Calculated properties

Within PET-OMat-S (machine-learned potential), LaPd8In2 in P-1 (remark: without LO-TO splitting) is found to have a top zone-centre optical mode of 172 cm^-1.
orthorhombic Ag2In4BiSbTe4 in #21 was studied in r2SCAN, where its Voigt–Reuss–Hill shear modulus equals 15.44 GPa, its Young's modulus (Voigt–Reuss–Hill average) equals 41.09 GPa, its ΔE_mix vs. I-4m2 AgIn2SbTe2 and I-4m2 AgIn2BiTe2 equals 0.852 meV per atom, its Poisson's ratio νH in the Hill approximation equals 0.331, its longitudinal wave velocity of the polycrystalline aggregate equals 3.197 km s⁻¹ and its aggregate shear-wave velocity VS equals 1.606 km s⁻¹.
Within PET-OMat-S (machine-learned potential), Hf substituting for Nb (site 3 of 3) in 4H-NbSe2 in P-6m2 (1 in 12) (remark: doubtful: it includes the strain energy of another functional's geometry) is found to have an energy of substitution of -0.61 eV.
Within HISS, a slab cut parallel to the (001) plane of LiCaAs (thickness ~8 Å, Cd replacing the outermost Ca atoms) is found to have an IP of 4.42 eV.
Within r2SCAN, substitutional Ru on the Ir site (Ru_{Ir}) in tetragonal Cs3IrO4 in #139 (substitution level 1/4) (remark: doubtful: the run may have ended in a false, metastable or unconverged electronic or spin state) is found to have an energy of substitution of 0.19 eV.
Substitutional P on the Ge site (P_{Ge}) (site 1 of 8) in trigonal SnGe8Si3 in #156 (substitution level 1/32) was studied in LDA (remark: doubtful), where its total magnetic moment per cell equals 0.000 μ_B and its maximum local spin moment equals 0.000 μ_B.
Within r2SCAN, monoclinic Sc4P2SeS in #15 is found to have a theoretical energy gap of 0.00 eV.
In experiments on bulk InP (sphalerite, F-43m), the band gap is 1.35 eV (at Γ). Within HSE12s, a (110) slab of zinc-blende InP (10.4 Å thick film) is found to have a theoretical Eg^dir of 1.840 eV.
Within PBEsol, CeCr4Mn3O12 in Im-3 (remark: not the ground state) is found to have an average DOS within approximately ±0.4 eV of the Fermi level of 0.589 states/eV per atom, a DOS spin polarization near EF of -64.27 % and a maximum local spin moment of 3.204 μ_B.
A (100) slab of orthorhombic HfZrAs2S2 in #44 (5.3 Å thick film) was studied in HISS, where its vacuum work function equals 3.49 eV.
A (111) slab of cubic Fr2PdBr6 in #225 (6.2 Å thick film) was studied in HSE06, where its CBM depth below vacuum equals 4.64 eV.
Neutral antisite Sr on the Y sublattice (Sr_{Y}) (site 3 of 3) in tetragonal SrY3In4 in #123 (32-atom host supercell, chemical potentials taken from the elemental phases) was studied in r²SCAN+SOC, where its E_f equals 0.47 eV.